When gaseous YPhCl2⁻ (doublet, rearranged, anion of: dichloro(phenyl)yttrium) is calculated with ωB97X-D3(BJ), the charge on the Y atom from Hirshfeld population analysis (HPA) is 0.24 e, the Hirshfeld partial charge on each chlorine atom is -0.39 e, the Hirshfeld atomic spin population of yttrium is 0.92 and the integrated spin density on each Cl atom (Hirshfeld partitioning) is 0.02.